Simulation summary

amorphous Ga-Zn mixed oxide with a molar Ga-to-Zn ratio of 1:5, Zn atom (bonded to 3 O; to 4 O without the defect; 2.75 Å from the defect) at an O vacancy (charge 0; the missing O was bonded to 1 Ga and 3 Zn; nearest metals Ga at 1.6 Å, Zn at 1.7 Å, Zn at 2.6 Å, Zn at 2.8 Å and Ga at 3.2 Å); DFT (r2SCAN) (remark: not checked against measurements; a learned potential made the glass; with the core hole its sign may differ); initial-state Zn 1s binding-energy shift (relative to its element's mean in the defect-free film) 0.70 eV; initial-state Zn 1s binding-energy shift (relative to the same atom without the defect) 0.41 eV
magnesium-doped monoclinic HfO2, S.G. P21/c, 3.12% cation-site doping, O-site vacancies 1.56% compensating and 1.56% uncompensated, zero external stress, random alloy modelled by one Hf31MgO62 SQS; r²SCAN+rVV10 (remark: not checked against measurements); energy relative to the polar Pca21 phase -37.7 meV per formula unit